Calculated properties

We ran MACE-MPA-0 (machine-learned potential) on a neutral missing O atom (next to 2 Ge and 1 Ti) in Ti₂HfGeO₈ (Pmmm, no. 47) (36-atom cell, from the pure elements) and found that its defect formation enthalpy ΔH_f is 3.31 eV.
When the (100) surface of TiCrO4 (Cmmm) (12.7 Å film) is calculated with optB88-vdW (remark: doubtful: it includes the strain energy of another functional's geometry), the specific surface energy is 0.97 J/m^2.